formula, case, theory, remark, result
gaseous Ge(O)H, name: hydridooxogermanium, PBE0-D3(BJ)//ωB97X-D3(BJ), not checked against measurements, vertical ionisation energy (VIE) 9.85 eV; adiabatic ionization potential with rearrangement of the cation 5.66 eV; EA_v 1.89 eV; adiabatic electron affinity (AEA) 2.07 eV; vertical detachment energy (VDE) of the anion 2.12 eV
AlH(CH3)Br* on Al-terminated Al3Ta(110), -, RPBE//rev-vdW-DF2, the same calculation in rev-vdW-DF2 missed its lab check, "chemisorption or physisorption energy (negative if bound) -1.36 eV; E_f (vs. Al(s), HBr(g), CH4(g), H2(g)) -1.36 eV"